DFT results

aqueous-phase Sn–O bond scission by HF + H3O⁺ in the SnO2 model cluster Sn(OH)2F-OSn(OH)3, 3 more waters included explicitly, 1 mol dm⁻³ etchant with its components already associated, metal first takes up the new ligand by ωB97M-V/C-PCM//B3LYP-D4 (remark: this method missed its lab check; includes the metal's uptake of water; the metal may hold too few waters; forms with a further bridge, which can be much lower, were left out) => ΔGRC relative to isolated reactants (T = 25 °C) -138.6 kJ mol⁻¹
the first intermediate in the aqueous cleavage of the Si-O bond of Si(OH)2F-OSiH3 (a cluster model of SiO2) by HF2⁻, 2 further explicit waters, etchant at 1 mol/L, associative path; at this point: adduct by ωB97M-V/SMD//B3LYP-D4 => Wiberg bond index of the Si–O bond to the leaving group 0.68, partial charge on the central Si from IAO population analysis 1.95 e, IAO atomic charge on the departing O atom -1.02 e
β-Si3N4(0001) with 6.0 NH2 and 6.0 NH per nm², band of the twist of NH2 bonded to Hf and Si (mixed with the rock of NH2 bonded to Si; the higher in wavenumber of 2 such; one mode per cell) at the reacting site after the step N-H* + N-Hf(NH2)3* → (N)2Hf(NH2)2* + NH3 (earlier: HfCl4 binds at N-H and loses Cl as HCl, then NH3 replaces the grafted group's Cl with NH2, releasing HCl (three times)), 1.5 nm² cell by rev-vdW-DF2 (remark: not checked against measurements; the product may have lower forms) => IR intensity per cell from the dynamic dipole normal to the surface 4.6 km/mol
uncoated MgO(100) substrate, ordered monolayer of the sulfonic acid C10H5F17O3S (R-SO3H → RSO3* + H*, R = 1H,1H,2H,2H-perfluorodecyl, H* on a surface anion), Γ = 3.79 molecules nm⁻², 2/cell by r2SCAN+rVV10 on rev-vdW-DF2 geometries (remark: this kind of calculation missed its lab check; such changes were mostly too negative) => change in work function after coating, taken as the vacuum-level step with band bending neglected 2.56 eV
bromine-passivated Ge(100)-2×1 surface with one bromine atom on each dimer atom, etch step (*Ge)GeBr3 + HBr(g) → *GeH + GeBr4(g) (HBr breaking the last Ge-Ge back bond; once the site has reacted with 2 Br2), in-plane cell area of 1.28 nm² by rev-vdW-DF2//r2SCAN+rVV10 (remark: not checked against measurements; includes the strain of a crowded layer; may include the relief of strain in an etched pit; other bonds change too) => E_rxn (non-interacting products minus non-interacting reactants) -1.82 eV, energy of the adsorbed products relative to the separated reactants -2.17 eV, E_des of the gaseous product 0.35 eV
α-cristobalite SiO2(101) with a surface NH2 density of 4.9 nm⁻², etch step (*O)SiF3 + HF(g) + H2O(g) → *OH + H2O(g) + SiF4(g) (HF breaking the last Si-O back bond, with H2O as the proton's relay; once the site has reacted with 2 HF), in-plane cell area of 1.63 nm² by HSE06-D3(BJ)//r2SCAN+rVV10 (remark: r2SCAN+rVV10 missed its lab check on barriers; a better way to the gas may need less; a higher saddle may lie on the way; a lower path may exist; a proton is already shared or passed in the adsorbed state; the saddle covers only a later part of the step; the surface is metastable, as it has a lower form) => effective barrier (largest energy rise from an earlier to a later state along the pathway, including desorption) 1.39 eV
monoclinic Ga2O3, nearest-neighbor Fe_Ga–Li_Ga pair, charge -2, spin 5/2, on the Ga site with 6 O at a mean 2.00 Å and the Ga site with 6 O at a mean 2.00 Å, about C1 symmetry, nucleus: O with 2 Ga at 1.82 to 1.84 Å and 1 Fe at 1.99 Å, 1.99 Å from the atom with the most spin by DD-PBE0 on HSE06 geometries => ¹⁷O isotropic hyperfine coupling constant -15.5 MHz, anisotropic part b of the ¹⁷O hyperfine interaction (A∥ = a_iso + 2b) -1.95 MHz, ¹⁷O quadrupolar coupling constant CQ 5.93 MHz, spin density integrated over the atom's Voronoi cell 0.091 electrons
alpha-Al2O3, point defect Sc_Al, charge -1, spin 1/2, about C1 symmetry, nucleus: Al with 6 O at 1.84 to 2.00 Å, 2.84 Å from the atom with the most spin, mean of 2 alike by PBEsol on HSE06 geometries (remark: the isotropic part lacks core polarization) => ²⁷Al Fermi contact coupling A_iso 30.9 MHz, axial part b of the aluminum-27 hyperfine interaction (A∥ = A_iso + 2b) 0.38 MHz